Computed values

Q: What does rev-vdW-DF2 give for the band of the bend of OH bonded to two Hf (the 2nd highest in wavenumber of 4 such; one mode per cell) at the reacting site before the step (O)2HfCl2* + H2O → (O)2HfCl(OH)* + HCl (earlier: HfCl4 binds at O-H and loses Cl as HCl, then the grafted group loses Cl as HCl to another O-H) on hydroxylated (-111)-oriented monoclinic HfO2 surface with 2.3 × 10¹⁴ terminal and 2.3 × 10¹⁴ bridging OH per cm² (1.3 nm² cell) (remark: such values missed their lab check in r2SCAN+rVV10)?
A: The harmonic wavenumber is 982 cm-1.

Q: What does r²SCAN+rVV10 give for one Kr atom in amorphous Si40C44H60 (SiC:H, [H] = 42 at.%) (at one cell's lowest site, centred 2.44 Å from the nearest atom of the undisturbed glass, closest contact Kr to H 2.59 Å, at rest) (remark: the glass is a bond-switching model)?
A: The harmonic wavenumber of the guest with the glass held still (highest mode) is 110 cm-1, the harmonic wavenumber of the guest with the glass held still (2nd highest mode) is 60 cm-1 and the harmonic wavenumber of the guest with the glass held still (3rd highest mode) is 30 cm-1.

Q: What does LAK on r²SCAN geometries give for an O atom (bonded to 3 In and 1 Zn at 2.05 to 2.24 Å) in amorphous InGaZnO4 (cooled at 270 K/ps) (defect-free, quenched sample 8) (remark: such values missed their lab check; a learned potential made the glass; the sign means little, as η is near 1)?
A: The quadrupole coupling C_Q of ¹⁷O is -2.27 MHz.

Task: estimate the LAK on r²SCAN geometries result for a Zn atom (bonded to 4 O; to 5 O without the defect; 3.62 Å from the defect) at interstitial H (charge -1; as H on metal; nearest metals Zn at 1.6 Å, In at 2.1 Å, In at 3.1 Å, In at 3.6 Å and Zn at 3.6 Å) in amorphous In-Zn oxide (In:Zn = 2:1) (remark: such values missed their lab check; a learned potential made the glass; usually not the lowest form at this charge).
Answer: quadrupole coupling C_Q of ⁶⁷Zn 31.7 MHz

Q: What does r²SCAN ΔSCF on r²SCAN+rVV10 geometries give for a Zn atom (bonded to 2 C, and to O of the surface) of intact adsorbed ZnMe2 on hydroxylated α-Al2O3(0001) surface with 15.3 bridging OH groups per nm² (coverage 0.73 per nm²) (remark: its lab check passed, but had no case like this; its calibration, in a metal, may not carry over)?
A: The core-level Zn 2p3/2 binding energy (from the vacuum level of the adsorbate-free surface, calibrated to one measured line) is 1026.23 eV.

Q: What does rev-vdW-DF2 give for the Langmuir–Hinshelwood reaction SiH4* + F* → SiH3* + HF* on the Si termination of PtSi(011) (axis convention b < a < c)?
A: The Si-H distance in the transition state (breaking bond) is 2.00 Å, the H-F distance in the transition state (forming bond) is 1.25 Å, the magnitude of the transition state's imaginary frequency (rigid slab) is 1269 cm-1, the net Bader charge on the adsorbate in the transition state is -0.38 e and the zero-point correction to the forward barrier is -0.12 eV.

Q: What does DFT-PBEsol give for the (31-43) twin boundary in hcp Ru (remark: not checked against measurements)?
A: The work of separation is 5.11 J/m².

Q: What does DFT-r2SCAN give for S substituting for Ru at the coincidence interface of RuAl(110) with N-terminated TiN(111) (one solute atom per 1.64 nm², matched at 13:21 surface cells, rotated by 11.3°, TiN strained by 1.7% and -1.2%) (remark: this method missed its lab check; an idealized interface, with no sites tried inside the TiN; the host has moments that may be an artifact)?
A: The Rice-Wang change in the work of separation per solute atom (negative if embrittling) (solute on the RuAl fracture surface) is -1.22 eV and the change in the work of separation per area (solute on the RuAl fracture surface) is -0.12 J/m².